DFT results

## Hf2Ta2V3C7 (hafnium tantalum vanadium carbide) (No. 160)
MACE-MPA-0 (machine-learned potential) results
elastic tensor component C44: 219.4 GPa
Poisson's ratio from the Hill-averaged bulk and shear moduli: 0.241

## B2 RuV, Ca substituting for vanadium (Ca_{V}), 1 out of 16
r2SCAN+SOC results
substitution energy: 1.56 eV

## ordered In0.5Ga0.5P0.25Sb0.75 (No. 156), (11-20) facet, film 4.3 angstroms in thickness
HISS+SOC results
ionisation energy: 5.69 eV

## intermetallic ScNi4Au (No. 216), neutral Au vacancy (V_{Au}), 24 atoms per supercell, pure elements as reference
r2SCAN results
formation enthalpy: 2.26 eV